formula; symmetry; case; method; remark; result
amorphous In-Ga-Zn oxide (In:Ga:Zn = 2:1:3); -; "O atom (neighbours Zn at 1.98 Å (which has 4 O), In at 2.05 Å (4 O), In at 2.22 Å (6 O); 2.28 Å from the defect) at an O vacancy (charge +2; the missing O was bonded to 3 In and 1 Zn; nearest metals Zn at 2.1 Å, In at 2.2 Å, In at 2.4 Å, In at 2.6 Å and In at 3.5 Å)"; HSE06 on r2SCAN geometries; "such values missed their lab check; a learned potential made the glass; includes a lasting rearrangement of the glass"; "quadrupole coupling C_Q of ¹⁷O 3.49 MHz; field-gradient asymmetry η 0.44"
4H-SiC; -; complex formed by vanadium substituting for silicon and sulfur substituting for carbon, 4H polytype, charge 0, spin 3/2, on the quasi-cubic site of C and the quasi-cubic site of Si, about Cs symmetry, nucleus: Si with 4 C at 1.81 to 1.91 Å, 3.2 Å from the atom with the most spin, mean of 2 alike; HSE; the isotropic part lacks core polarization; "principal ²⁹Si hyperfine value (smallest in size) -18.8 MHz; principal ²⁹Si hyperfine value (middle in size) -19.0 MHz; principal ²⁹Si hyperfine value (largest in size) -20.7 MHz"
Si(100)-(2×1) dimer rows capped with one Cl per dimer atom, 3.4 Cl per nm² swapped for F; -; one impact of a neutral 25 eV Ar atom, θi = 0°, b = 1.55 Å from F at +1.5 Å and 1.89 Å from Si at 0 Å relative to the top, T_slab = 0 K, depth positive below the host's top atom and negative above; r2SCAN molecular dynamics; one trajectory, not a mean; kinetic energy of the projectile (at 482.5 fs) 1.17 eV
ordered Hf₀.₅Zr₀.₅O₂; Pc; N_O-F_O, polar orthorhombic phase, Hf and Zr in alternate (001) planes, charge -1, spin 1/2, on the O site with 1 Hf and 2 Zr at a mean 2.11 Å and the O site with 2 Hf and 2 Zr at a mean 2.19 Å, about C1 symmetry, nucleus: O with 2 Zr at 2.01 to 2.20 Å and 1 Hf at 2.08 Å, 2.2 Å from the atom with the most spin; HSE; -; net p spin on the atom (in its PAW sphere) 0.012 electrons
amorphous In-Ga-Zn oxide (In:Ga:Zn = 3:1:1); -; metal with a share of the trapped electrons at an O vacancy (charge 0); HSE06 ΔSCF on r2SCAN geometries; "not checked against measurements; a learned potential made the glass; some sites may ionize in a larger cell; some sites aren't minima in HSE06; some sites include a lasting rearrangement of the glass"; "core-level In 3d binding-energy shift (relative to its element's mean in the defect-free film, mean over 39 sites where that is In) -0.30 eV; core-level In 3d binding-energy shift (relative to its element's mean in the defect-free film, lowest of 39 sites where that is In) -0.93 eV; core-level In 3d binding-energy shift (relative to its element's mean in the defect-free film, highest of 39 sites where that is In) 0.17 eV; scatter (1σ) of the core-level In 3d binding-energy shift (over 39 sites where that is In) 0.28 eV; core-level In 3d binding-energy shift (relative to its element's mean in the defect-free film, mean over the 6 sites where it's bonded to 3 O) -0.16 eV; core-level In 3d binding-energy shift (relative to its element's mean in the defect-free film, mean over the 24 sites where it's bonded to 4 O) -0.31 eV"
substitutional nitrogen (N_O) with additional hydrogen near the a-Al₂O₃/a-InGaZnO₄ heterointerface; -; at a depth of 6.6 Å in amorphous InGaZnO₄ from interface 2; HSE; "one site in one model; the passivant doesn't stay bonded at the defect"; net spin moment (charge state 0) 0.00 μB
β-Ga₂O₃; C2/m; v_O-Hf_Ga, Ga site of CN 6 (mean Ga–O 2.00 Å) plus O site of CN 4 (mean O–Ga 2.01 Å), net spin 1 μB at charge +2, 0 μB at charge +1, metastable at charges +2 and +1; DD-r2SCAN; "one charge is never the lowest (negative U); the pair isn't bound at some charges; the host also self-traps holes; such values missed their lab check"; "vertical emission energy if radiative (hole capture at charge +1) 1.78 eV; vertical photoionization energy (hole release from charge +2) 4.38 eV"
rhombohedral TiBaO₃; -; Be_Ba defect; r²SCAN; -; "Bader charge of the Be atom (defect charge +2) 1.75 e; Bader charge of the Be atom (defect charge 0) 1.75 e"
SiH3Cl adsorbed on Ni/Si-terminated NiSi(111) precovered with 7.8 Ni per nm²; -; 1.16 nm² cell; RPBE//rev-vdW-DF2; "the same calculation in rev-vdW-DF2 missed its lab check on clean surfaces; an adsorbed state may be short-lived; it may split as it lands"; adsorption energy (negative if bound) -0.54 eV
the aqueous cleavage of the Si-O bond of Si(C(CH3)3)(OH)2-OSiH3 (a cluster model of a low-k film or a silane's monolayer) by H3PO4; -; 3 further explicit waters, etchant at 1 mol/L, associative path; ωB97M-V/SMD//B3LYP-D4; this method missed its lab check; "Gibbs energy barrier at 25 °C (largest rise from the reactants or any minimum reached first) 100.6 kJ/mol; log10 of the Eyring rate per bond in s⁻¹ (25 °C, 1 mol/L of etchant) -4.8; log10 of the second-order Eyring rate constant per bond in L mol⁻¹ s⁻¹ (25 °C, dilute limit) -4.8"
Cr/Rh(111) (single adatom, B step, triangular microfacet); -; -; transition-state theory on RPBE with PBEsol's prefactor; "the same calculation in r2SCAN+rVV10 missed its lab check on barriers; the search for paths was incomplete; a saddle lies slightly off the traced path"; "rate per path of hopping along the step's foot (25 °C) 5.5e+07 s⁻¹; rate per path of hopping along the step's foot (100 °C) 4.3e+08 s⁻¹; rate per path of hopping along the step's foot (250 °C) 4.4e+09 s⁻¹; rate per path of hopping along the step's foot (400 °C) 1.6e+10 s⁻¹"
ZrO₂(-111) (monoclinic, fluorinated surface, 18.0 F/nm²); -; "ligand transfer F* + SiCl4 → Cl* + SiFCl3, which hands Cl to a top Zr atom (originally bonded to 5 F and 3 O; already with 1 Cl in place of as many F), in-plane supercell area: 1.33 nm2"; rev-vdW-DF2//r2SCAN+rVV10; "r2SCAN+rVV10 missed its lab check on barriers; a higher saddle may lie on the way; the product has a lower form; the starting surface has a lower form; the surface is metastable, as it has a lower form"; overall barrier (largest rise from any state to a later one, desorption included) 1.45 eV
antiferrodistortive TiSrO₃; -; Ir_Ti defect, total magnetization (μB): 2 for q = +1, 1 for q = 0; HSE06 + one-dimensional multiphonon theory; "the carrier changes its orbital on the way; depends on the cell's size; may include a distortion of the host itself; from an extrapolated curve; depends on where the coupling is taken; such values missed their lab check badly, and real capture can be far faster"; "direct multiphonon capture cross-section at 300 K (hole capture at charge 0) 6.3e-18 cm²; direct multiphonon capture cross-section at 150 K (hole capture at charge 0) 4.6e-18 cm²; direct multiphonon capture cross-section at 450 K (hole capture at charge 0) 1.1e-17 cm²; direct multiphonon capture coefficient at 300 K (hole capture at charge 0) 4.1e-11 cm³/s; activation energy of the capture cross-section near 300 K (hole capture at charge 0) 0.03 eV"
low-cristobalite SiO₂(101) carrying 4.9 single (Q³) SiOH groups per 100 Å²; -; "reaction Ta-O-H* + GaMe3 → Ta-O-GaMe2* + CH4 (next cycle's ligand exchange; following O-H* + TaCl5 → O-TaCl4* + HCl and then O-TaCl4* + H2O → O-TaCl3(OH)* + HCl and then O-TaCl3(OH)* + H2O → O-TaCl2(OH)2* + HCl and then O-TaCl2(OH)2* + H2O → O-TaCl(OH)3* + HCl and then O-TaCl(OH)3* + H2O → O-Ta(OH)4* + HCl; the grafted Ta is bonded to one O and one OH of the surface), computational cell spanning 1.63 nm^2"; RPBE//r2SCAN+rVV10; "not checked against measurements; other bonds change too"; "reaction energy (from the separated reactants to the separated products) -1.02 eV; reaction energy (from the separated reactants to the adsorbed products, before desorption) -0.91 eV; desorption energy of the gaseous product -0.11 eV"
cubic BN; -; Hᵢ-C_B, charge +1, spin 1/2, about C3v symmetry, nucleus: N with 4 B at 1.53 to 1.57 Å, 3.69 Å from the atom with the most spin, mean of 3 alike; HSE; -; "isotropic ¹⁴N hyperfine coupling a 3.32 MHz; axial ¹⁴N hyperfine coupling b (A∥ = a + 2b) 0.48 MHz; quadrupole coupling eQVzz/h of ¹⁴N 0.14 MHz; field-gradient asymmetry η 0.55; net spin on the atom (in its Voronoi cell) 0.007 electrons; net s spin on the atom (in its PAW sphere) 0.001 electrons"
amorphous In-Ga-O with In:Ga = 2:1; -; "O atom (bonded to 3 In and 1 Ga; 3.25 Å from the defect) at an O vacancy holding one H (charge -1; as H on metal; the missing O was bonded to 1 In and 2 Ga; nearest metals Ga at 1.8 Å, Ga at 2.0 Å, In at 2.4 Å, Ga at 2.8 Å and In at 3.1 Å)"; r²SCAN; "such values missed their lab check; a learned potential made the glass; it may ionize in a larger cell; metals trap two of the electrons, and in HSE06 such forms are almost never as stable as charge +1; the sign means little, as η is near 1"; "quadrupole coupling C_Q of ¹⁷O -1.58 MHz; field-gradient asymmetry η 0.98"